Formula & Symmetry & System & Theory & Remark & Maximum zone-center phonon frequency (no LO-TO splitting) [cm-1] \\
\hline
BSeCl & Amm2 & uniaxially strained by -1% along [010] & DFT-LDA & without LO-TO splitting & 988 \\